DFT results

Task: estimate the r2SCAN result for Li2HfSSe2 [C2/m].
Answer: mean distance from the Li site to its 7 nearest neighbours 2.904 Å